First-principles data

* Ba2IrZn6 intermetallic in P-3m1, no. 164: OFR2 (remark: doubtful: it includes the strain energy of another functional's geometry) formation energy from the elements -0.17 eV atom⁻¹
* cobalt titanium silicide (CoTi2Si2) in P4/mbm, no. 127: PET-OMat-S (machine-learned potential) formation energy from the elements -0.76 eV atom⁻¹
* CoNi2RuCu3 in Imm2: DFT-r2SCAN formation energy from the elements 0.17 eV atom⁻¹
* BaSr5S2Te2Se2 in Pm, no. 6: SevenNet-0 (machine-learned potential) formation energy from the elements -1.96 eV atom⁻¹
* Zr2NbAu in P4/mmm: MACE-MPA-0 (machine-learned potential) formation energy from the elements -0.29 eV atom⁻¹
* HfZr7Fe2Ni2As4 in Cm, no. 8: r²SCAN+rVV10 formation energy from the elements -0.80 eV atom⁻¹
* HfV3 in Fm-3m: RPA@PBEsol (remark: doubtful: it includes the strain energy of another functional's geometry) formation energy from the elements 0.15 eV atom⁻¹
* Ta3MoW2Al2 intermetallic in I4mm, no. 107: OFR2 formation energy from the elements -0.07 eV atom⁻¹
* Sc5Pt4Zn in P4/mmm: DFT-r2SCAN formation energy from the elements -1.15 eV atom⁻¹
* calcium zinc germanide (Ca3Zn2Ge4) in C2/m, no. 12: r²SCAN+SOC (remark: doubtful: it includes the strain energy of another functional's geometry) formation energy from the elements -0.56 eV atom⁻¹
* strontium calcium indium arsenide (SrCa2In2As4) in C2/m, no. 12: DFT-PBEsol formation energy from the elements -0.78 eV atom⁻¹
* NaLiScSbS4 in P2/m, no. 10: MACE-MPA-0+D3(BJ) (machine-learned potential) formation energy from the elements -1.35 eV atom⁻¹
* Sc2Ru3In intermetallic in Cmmm, no. 65: DFT-PBEsol formation energy from the elements -0.35 eV atom⁻¹
* lanthanum platinum germanide (LaPtGe3) in I4mm, no. 107: SevenNet-l3i5 (machine-learned potential) formation energy from the elements -0.77 eV atom⁻¹
* InB3N4 in P3m1, no. 156: DFT-HSE06 (remark: doubtful) formation energy from the elements -0.26 eV atom⁻¹
* barium copper silver oxide (Ba2Cu3AgO4) in C2/m, no. 12: DFT-PBEsol formation energy from the elements -1.32 eV atom⁻¹
* Mg2NiBr6 in C2/m, sheet, 1 layer: rVV10 formation energy from the elements -1.33 eV atom⁻¹
* Hf2TiRh3 intermetallic in P4/mmm, no. 123: DFT-PBEsol formation energy from the elements -0.78 eV atom⁻¹
* Ca2Pd3RhGe2P2 in C2, no. 5: DFT-PBEsol formation energy from the elements -0.84 eV atom⁻¹
* Hf2S in P-3m1: PET-OMat-S (machine-learned potential) formation energy from the elements -1.00 eV atom⁻¹
* Al2S2Se in C2/m, no. 12, 2D sheet, 1-layer-thick film: r²SCAN+D4 (remark: doubtful: it includes the strain energy of another functional's geometry) formation energy from the elements -1.08 eV atom⁻¹
* La6GaSn2 intermetallic in P-62m, no. 189: PET-OMAD-S (machine-learned potential) formation energy from the elements -0.59 eV atom⁻¹
* Cd4HgS2Te2Se in Cm, no. 8: DFT-PBEsol formation energy from the elements -0.42 eV atom⁻¹
* Mg5VRh6 intermetallic in Cmmm, no. 65: N12 formation energy from the elements -0.45 eV atom⁻¹